{"formula": "cubic BaS(100)/cubic ZrO₂(111) heterojunction", "xc": "r2SCAN+rVV10 with HSE06 band edges", "valence band offset of BaS with respect to ZrO₂ [eV]": 1.58, "conduction band offset of BaS with respect to ZrO₂ [eV]": -0.346}
{"formula": "cubic YN(100)/cubic Sc₂O₃(100) heterojunction", "xc": "r2SCAN+rVV10 with HSE06 band edges", "valence band offset of YN with respect to Sc₂O₃ [eV]": 2.61, "conduction band offset of YN with respect to Sc₂O₃ [eV]": -2.01}